Crystal  Space group  System  Method  Remark  Result
OZn  -  Cu substituting for Zn, spin-polarized, total moment 2 μB at charge state +1 and 1 μB at charge state 0  HISS  this method missed its lab check  (+1/0) charge transition level above the VBM 0.26 eV; donor ionization energy (+1/0) 3.20 eV
rutile GeO2  P42/mnm  Pt substituting for Ge, most stable configuration of each charge state  DD-r2SCAN  not checked against measurements  (+1/0) charge transition level above the VBM 0.94 eV; pressure coefficient of the energy separation from the VBM up to the (+1/0) level 3 meV/GPa; pressure derivative of the (+1/0) level depth below the conduction-band minimum 49 meV/GPa
an extra Ti atom in organosilicate glass (SiCOH) with one methyl group to each Si  -  mean over cells' lowest sites  PBEsol on r2SCAN geometries  not checked against measurements; the glass is a bond-switching model; this method may prefer other sites  (+1/0) charge transition level above the VBM 2.73 eV
Al3N4Y  Cm  Bi substituting for Y, ordered phase of the alloy  G0W0 from r2SCAN + r2SCAN relaxation energies  spin-orbit coupling matters here, and is left out; the host's gap may be too narrow; not converged with the cell's size; not checked against measurements  (+2/+1) charge transition level above the VBM 1.67 eV; (+1/0) charge transition level above the VBM 2.32 eV
zinc-blende AlAs  F-43m  vacancy of As, net spin 0 μB at charge +1 and 1 μB at charge 0  DD-r2SCAN  one charge is never the lowest (negative U)  (+1/0) charge transition level above the VBM 1.48 eV; donor ionization energy (+1/0) 0.87 eV
AsGa  -  complex of a Ga-on-As antisite and the Li interstitial, most stable configuration of each charge state  HSE06  -  acceptor ionization energy (0/−1) 0.41 eV; pressure coefficient of the energy separation from the VBM up to the (0/-1) level -1 meV/GPa; pressure derivative of the (0/-1) level depth below the conduction-band minimum 118 meV/GPa
fluorite CaF2  -  complex of Na substituting for Ca and Na substituting for Ca, most stable configuration of each charge state  HSE06  the spin is unsure; not checked against measurements  (+1/0) charge transition level above the VBM 0.70 eV; pressure coefficient of the energy separation from the VBM up to the (+1/0) level -16 meV/GPa; pressure derivative of the (+1/0) level depth below the conduction-band minimum 92 meV/GPa
o-HfO2  Pca21  N substituting for O, on O bonded to 3 Hf at 2.10 Å on average, magnetization 1 μB per cell at charge 0 and 0 μB per cell at charge -1, not the lowest-energy form at charge -1  r2SCAN  this method missed its lab check  acceptor ionization energy (0/−1) 1.59 eV; (0/−1) charge transition level below the CBM 3.35 eV
cristobalite-like GeSe2  I-42d  Cr substituting for Ge  HSE06  less sure for a partly filled d or f shell; a charge may not be stable; the host's gap may be too narrow; this method missed its lab check  (+1/0) charge transition level above the VBM 0.01 eV
C-type O3Sc2  -  Pt substituting for Sc, Wyckoff position 24d, coordinated by 6 O at an average distance of 2.12 Å  HSE06  spin-orbit coupling matters here, and is left out; less sure for a partly filled d or f shell; a charge may not be stable; the carriers may be the host's own; the host's gap may be too narrow  (+3/+2) charge transition level above the VBM 0.00 eV; (+3/+2) charge transition level below the CBM 5.71 eV
Al8As7Sb  F-43m  Ru interstitial, ordered phase of the alloy  DD-RSH-CAM  a lower state may be missing; less sure for a partly filled d or f shell; this method missed its lab check  (+1/0) charge transition level above the VBM 0.73 eV; donor ionization energy (+1/0) 1.05 eV
OH on S's site in free-standing monolayer SnS (puckered)  -  -  r2SCAN+rVV10 with spin–orbit coupling  such values missed their lab check  (+1/−1) charge transition level above the VBM 1.19 eV; (+1/−1) charge transition level below the CBM 0.60 eV; CTL (+1/-1) w.r.t. vacuum -3.77 eV